According to r²SCAN, Ti5Ni3Pd3Al (Imm2) (at 12 GPa) has a unit-cell parameter a of 4.015 angstrom, a unit cell dimension b of 11.80 angstrom, a cell parameter along the c axis of 6.754 angstrom, a mass per unit volume of 7.904 g cm⁻³, an average nearest-neighbor distance of 2.530 angstrom and a minimum first-shell coordination distance d_min of Al of 2.469 angstrom.

According to HSE06, Na4GaCl5 (C2/m) ((001) plane strained biaxially by -2%) has a unit-cell parameter a of 13.25 angstrom, a unit cell dimension b of 3.960 angstrom, a cell parameter along the c axis of 10.14 angstrom, a mass per unit volume of 2.428 g cm⁻³, an average nearest-neighbor distance of 2.806 angstrom and a minimum first-shell coordination distance d_min of Cl of 2.766 angstrom.

According to r²SCAN, AgNiS2 (P63/mmc) ((0001) plane strained biaxially by +2.25%) has a unit-cell parameter a of 3.435 angstrom, a cell parameter along the c axis of 14.14 angstrom, a mass per unit volume of 5.300 g cm⁻³, an average nearest-neighbor distance of 2.318 angstrom, a minimum first-shell coordination distance d_min of Ag of 2.368 angstrom and a longest Ag–X distance (X = first-shell neighbor) of 2.368 angstrom.

At the HSE06 level, 2H-barium nickelate (P63/mmc) ((11-20) plane strained biaxially by -1%) shows a unit-cell parameter a of 5.610 angstrom, a cell parameter along the c axis of 4.731 angstrom, a mass per unit volume of 6.235 g cm⁻³, an average nearest-neighbor distance of 2.044 angstrom, a minimum first-shell coordination distance d_min of Ni of 1.854 angstrom and a longest Ni–X distance (X = first-shell neighbor) of 1.854 angstrom. In experiments on unstrained BaNiO3 (hexagonal, P63/mmc), a = 5.631, c = 4.808 Å.

According to PBEsol, Li2NiBr5 (Cm) ((010) plane strained biaxially by -0.8%) has a unit-cell parameter a of 9.912 angstrom, a unit cell dimension b of 8.850 angstrom, a cell parameter along the c axis of 5.216 angstrom, a mass per unit volume of 4.028 g cm⁻³, an average nearest-neighbor distance of 2.440 angstrom and a minimum first-shell coordination distance d_min of Li of 2.596 angstrom.

At the PBEsol level, CoNi3 (Pmmn) shows a unit-cell parameter a of 3.990 angstrom, a unit cell dimension b of 4.903 angstrom, a cell parameter along the c axis of 4.255 angstrom, a mass per unit volume of 9.377 g cm⁻³ and an average nearest-neighbor distance of 2.439 angstrom.

At the r²SCAN+D3(BJ) level, C3Se8 (P-1) (at 0.5 GPa) shows a unit-cell parameter a of 4.413 angstrom, a unit cell dimension b of 9.634 angstrom, a cell parameter along the c axis of 12.27 angstrom, a mass per unit volume of 4.392 g cm⁻³, an average nearest-neighbor distance of 1.904 angstrom and a minimum first-shell coordination distance d_min of C of 1.354 angstrom.

At the r²SCAN level, alpha-CTa2 (P-3m1) shows a unit-cell parameter a of 3.113 angstrom, a cell parameter along the c axis of 4.947 angstrom, a mass per unit volume of 14.95 g cm⁻³, an average nearest-neighbor distance of 2.192 angstrom, a minimum first-shell coordination distance d_min of Ta of 2.192 angstrom and a longest Ta–X distance (X = first-shell neighbor) of 2.192 angstrom. Experiment gives it a = 3.091 Å (α, hexagonal) and a density of 15.1 g/cm³ (298 K).